Computed values

HISS predicts that H_i defect in amorphous In-Ga oxide, cation ratio In:Ga = 2:1 (E_F = E_CBM, μ = ½E(H2)) (remark: a learned potential made the glass; the activation energy is too high, to judge by measurements) has an inter-sample standard deviation of the lowest formation energy plus the long-range migration barrier, charge state +1 of 0.09 eV.